Computed values

Q: What does PBEsol ΔSCF on r2SCAN geometries give for C on B's site next to Mg on B's site in BN (space group F-43m) (charge -2, atom: N with 1 C at 1.41 Å, 2 B at 1.50 to 1.52 Å and 1 Mg at 1.82 Å, 1.4 Å from the defect) (remark: such values missed their lab check)?
A: The N 1s binding energy shift with respect to the pristine bulk is -1.67 eV.

Task: estimate the r2SCAN ΔSCF on r2SCAN+rVV10 geometries result for an N atom (in C12H30N4W; bonded to C and W, and to Hf of the surface) of reacted W(NtBu)2(NMe2)2 (turned into C12H31N4OW (with OH from the slab, on Hf and O)) on hydroxylated (-111) surface of monoclinic HfO2 with 2.3 terminal and 2.3 bridging OH groups per nm² (coverage 0.57 × 10¹⁴ cm⁻²) (remark: not checked against measurements; other products may be lower).
Answer: core-level N 1s binding-energy shift (relative to N bonded to C and W in gaseous W(NtBu)2(NMe2)2) -0.31 eV, initial-state part of the N 1s shift (relative to N bonded to C and W in gaseous W(NtBu)2(NMe2)2) 0.80 eV and final-state (screening) part of the N 1s shift (relative to N bonded to C and W in gaseous W(NtBu)2(NMe2)2) -1.11 eV

Task: estimate the r2SCAN ΔSCF on r2SCAN+rVV10 geometries result for an N atom (in C9H17N2Zr; bonded to 2 C and Zr; one of 2 alike) of the adsorbed product of the step Ge-H* + ZrCp(NMe2)3 → Ge-Zr(C5H5)(NMe2)2* + HNMe2 on Ge(100)-(2×1), with one H on each dimer atom (coverage 0.78 per nm²) (remark: not checked against measurements; the product may have lower forms).
Answer: N 1s core-level shift (CLS) vs. gas-phase CpZr(NMe2)3 N bonded to 2 C and Zr, mean of 3 alike atoms -0.10 eV, initial-state part of the N 1s shift (relative to N bonded to 2 C and Zr in gaseous ZrCp(NMe2)3, a mean over 3 such atoms) 1.26 eV and final-state (screening) part of the N 1s shift (relative to N bonded to 2 C and Zr in gaseous ZrCp(NMe2)3, a mean over 3 such atoms) -1.36 eV

Task: estimate the HSE06 ΔSCF on r2SCAN+rVV10 geometries result for an N atom (bonded to 2 C and Hf; N-C 1.45 Å, N-Hf 2.08 Å) of intact adsorbed Hf(NEtMe)4 on OH-terminated amorphous InGaZnO4 (6.9 OH nm⁻²) (coverage 0.43 × 10¹⁴ cm⁻²) (remark: not checked against measurements; one small patch, and a learned potential made the glass; the surface is metastable, as it has a lower form; at best metastable, as a reacted form is lower).
Answer: N 1s binding energy shift vs. N bound to 2 C and Hf in gaseous TEMAH -0.54 eV